Calculated properties

When Au₂Br₄Cl₂Th in P4₂/mnm, #136 is calculated with r²SCAN+rVV10, the volume is 30.7 Å³/atom.